Crystal  Case  Method  Remark  Result
NH2/NH-terminated amorphous Si3N4 (4.3 NH2/nm², 4.3 NH/nm²)  dicarbonyl(cyclopentadienyl)(ethyl)ruthenium adsorbed on a full inhibitor layer of acetic acid (bound by AcOH + NH2* → C2H3O2* + NH3; 4.3 per nm²), 1.16 nm² supercell  HSE06-D3(BJ)//r²SCAN+rVV10  not checked against measurements; one patch of a glass that a learned potential made; the slab has a lower form  adsorption energy of the intact molecule, negative when bound -0.83 eV
interstitial hydrogen in amorphous indium zinc oxide (In:Zn = 1:5)  model 4 (150 atoms/cell)  r²SCAN + transition-state theory  a learned potential made the glass; the activation energy is too high, to judge by measurements  activation energy of the defect's diffusivity at charge +1, 100 to 400 °C 0.97 eV; log10 of the frequency factor D_0 for diffusion in cm²/s, charge +1, 100–400 °C -3.1